monoclinic CoMnP₆ (space group C2/m, monoclinic), Pᵢ× defect, supercell size: 32 atoms, reference: pure elements
functional: MACE-MPA-0 (machine-learned potential)
ΔE_f: 0.41 eV